Calculated properties

[HSE06] cubic diamond (C), Ge-Be pair (Ge(C)–Be(C)), charge -1, spin 1/2, about C3v symmetry, nucleus: C with 4 C at 1.52 to 1.56 Å, 2.67 Å from the atom with the most spin, mean of 3 alike: A(¹³C) principal value (smallest in magnitude) = 7.80 MHz, ¹³C hyperfine tensor eigenvalue with the second-largest absolute value = 7.92 MHz, ¹³C hyperfine tensor eigenvalue with the largest absolute value = 13.2 MHz, core polarisation term of the ¹³C isotropic HFCC = -1.53 MHz
[HSE06] α-Al2O3 in R-3c, Ca-C pair (Ca(Al)–C(Al)), charge -1, spin 1/2, about C1 symmetry, nucleus: C with 3 O at 1.34 to 1.43 Å, part of the defect and with the most spin: A(¹³C) principal value (smallest in magnitude) = 618 MHz, ¹³C hyperfine tensor eigenvalue with the second-largest absolute value = 620 MHz, ¹³C hyperfine tensor eigenvalue with the largest absolute value = 844 MHz, core polarisation term of the ¹³C isotropic HFCC = -72.4 MHz
[HSE06] 4H-SiC, interstitial Pt atom (Pt(i)), 4H polytype, charge +1, spin 1/2, about C1 symmetry, nucleus: C with 4 Si at 1.80 to 1.90 Å, 2.84 Å from the atom with the most spin: A(¹³C) principal value (smallest in magnitude) = 16.8 MHz, ¹³C hyperfine tensor eigenvalue with the second-largest absolute value = 17.1 MHz, ¹³C hyperfine tensor eigenvalue with the largest absolute value = 32.1 MHz, core polarisation term of the ¹³C isotropic HFCC = -4.94 MHz
[HSE06] baddeleyite (ZrO2), C-C pair (C(O)–C(O)), charge +1, spin 1/2, on the O site with 3 Zr at a mean 2.09 Å and the O site with 3 Zr at a mean 2.09 Å, about C1 symmetry, nucleus: C with 1 C at 1.29 Å and 3 Zr at 2.24 to 2.69 Å, part of the defect, 1.29 Å from the atom with the most spin: A(¹³C) principal value (smallest in magnitude) = -14.2 MHz, ¹³C hyperfine tensor eigenvalue with the second-largest absolute value = -16.6 MHz, ¹³C hyperfine tensor eigenvalue with the largest absolute value = 49.8 MHz, core polarisation term of the ¹³C isotropic HFCC = -22.3 MHz
[HSE06] sinoite (Si2N2O), N-C pair (N(O)–C(N)), charge -1, spin 1/2, about C1 symmetry, nucleus: C with 3 Si at 1.79 to 1.82 Å, part of the defect and with the most spin: A(¹³C) principal value (smallest in magnitude) = -6.38 MHz, ¹³C hyperfine tensor eigenvalue with the second-largest absolute value = -6.51 MHz, ¹³C hyperfine tensor eigenvalue with the largest absolute value = 186 MHz, core polarisation term of the ¹³C isotropic HFCC = -72.7 MHz
[HSE06] wurtzite AlN, C-C pair (C(N)–C(N)), charge +1, spin 1/2, about Cs symmetry, nucleus: C with 1 C at 1.61 Å and 4 Al at 1.87 to 2.30 Å, part of the defect and with the most spin, mean of 2 alike (remark: this charge is never the stable one): A(¹³C) principal value (smallest in magnitude) = -14.9 MHz, ¹³C hyperfine tensor eigenvalue with the second-largest absolute value = -15.7 MHz, ¹³C hyperfine tensor eigenvalue with the largest absolute value = 77.5 MHz, core polarisation term of the ¹³C isotropic HFCC = -34.9 MHz